First-principles data

## gaseous antimony tribromide (SbBr3), Sb atom (bonded to 3 Br), isolated molecule
PBEsol ΔSCF on r2SCAN+rVV10 geometries results
remark: its lab check passed, but lacked some of these elements; its calibration, in a metal, may not carry over
Sb 3d5/2 BE (vs. E_vac, one-point calibration to experiment): 537.15 eV

## clean (110) surface of GaSb
PBEsol ΔSCF on r2SCAN+rVV10 geometries results
remark: the substrate's Sb line converged slowly; its calibration, in a metal, may not carry over
bulk-like Sb 3d5/2 binding energy at about 5 Å depth (vacuum-level reference, calibrated using one measured line): 532.55 eV

## gaseous triethoxoantimony (Sb(OEt)3), Sb atom (bonded to 3 O), one molecule in free space
PBEsol ΔSCF on r2SCAN+rVV10 geometries results
remark: its lab check passed, but lacked some of these elements; its calibration, in a metal, may not carry over
Sb 3d5/2 BE (vs. E_vac, one-point calibration to experiment): 535.83 eV

## gaseous antimony trihydride (SbH3), Sb atom (bonded to 3 H), one molecule in free space
r2SCAN ΔSCF on r2SCAN+rVV10 geometries results
remark: its lab check passed, but lacked some of these elements; its calibration, in a metal, may not carry over
Sb 3d5/2 BE (vs. E_vac, one-point calibration to experiment): 535.54 eV